First-principles data

According to PBEsol, SrMgIn₃ (F222, orthorhombic) has a cell volume per atom of 27.2 Å^3/atom.
According to r2SCAN+rVV10+SOC, Cu substituting for Sn in rock-salt SnSe (Fm-3m) (1 in 16) (remark: doubtful: the cells may differ in a second way, such as a distortion that only some of them made, so their differences needn't come from the stated change) has a substitution energy E_sub of 0.73 eV.